* Cs2Ge2I2ClBr3 [P1]: DFT-LDA mixing enthalpy with respect to Cm Cs2Ge2Cl3Br3 and Cm Cs2Ge2I3Br3 3.575 meV per atom
* Cs2Ge2ICl2Br3 [P1, no. 1]: DFT-LDA mixing enthalpy with respect to Cm Cs2Ge2Cl3Br3 and Cm Cs2Ge2I3Br3 7.592 meV per atom